DFT results

Compound, Symmetry, Functional, Remark, Energy difference relative to the monoclinic Cm structure (form 1) [meV/atom]
CdZnO2, "P3m1, trigonal", DFT (LDA), doubtful: it includes the strain energy of another functional's geometry, 16.21